First-principles data

| Crystal | Space group | Case | Theory | Remark | ¹⁷⁷Hf Fermi contact hyperfine interaction [MHz] | Dipolar ¹⁷⁷Hf hyperfine coupling constant T (A∥ = a_iso + 2T) [MHz] |
|---|---|---|---|---|---|---|
| monoclinic hafnium oxide | P2_1/c, monoclinic | Ag in an interstitial position, charge +2, spin 1/2, about Ci symmetry, nucleus: Hf with 7 O at 2.04 to 2.22 Å, 2.99 Å from the atom with the most spin, mean of 2 alike | HSE06 | hardly checked against measurements for such a metal; the isotropic part lacks core polarization | -5.93 | -0.27 |
| baddeleyite (zirconia) | - | Ge substitutional on Zr neighboring a Hf substitutional on Zr, charge -1, spin 1/2, about C1 symmetry, nucleus: Hf with 7 O at 2.04 to 2.27 Å, part of the defect, 3.06 Å from the atom with the most spin | DD-PBE0 on HSE06 geometries | this charge is never the stable one; the isotropic part lacks core polarization | 2.73 | 0.41 |
| HZO | Pc, monoclinic | La substitutional on Hf neighboring a Si substitutional on Hf, polar orthorhombic phase, Hf and Zr in alternate (001) planes, charge 0, spin 1/2, about C1 symmetry, nucleus: Hf with 7 O at 2.07 to 2.20 Å, 2.14 Å from the atom with the most spin | PBEsol on HSE06 geometries | a lower, rearranged state exists; the isotropic part lacks core polarization | -12.2 | -0.38 |
| alpha-quartz silica | - | C substitutional on Si neighboring a Hf substitutional on Si, charge +1, spin 1/2, about C1 symmetry, nucleus: Hf with 4 O at 1.89 to 2.04 Å, part of the defect, 2.94 Å from the atom with the most spin | PBEsol on HSE06 geometries | the isotropic part lacks core polarization | -1.50 | -0.13 |
| hafnon (hafnium silicate) | - | vacancy on the Si sublattice, charge +2, spin 2, about Cs symmetry, nucleus: Hf with 8 O at 2.06 to 2.30 Å, 4.68 Å from the atom with the most spin | DD-PBE0 on HSE06 geometries | a lower, rearranged state exists; the state is in doubt; the isotropic part lacks core polarization | -7.76 | 0.25 |
| α-alumina | - | Hf substitutional on Al neighboring an Y substitutional on Al, charge 0, spin 1/2, about C3 symmetry, nucleus: Hf with 6 O at 2.04 to 2.14 Å, part of the defect and with the most spin | PBEsol on HSE06 geometries | hardly checked against measurements for such a metal; the orbital term is left out, and may be large; the isotropic part lacks core polarization | 60.8 | 10.5 |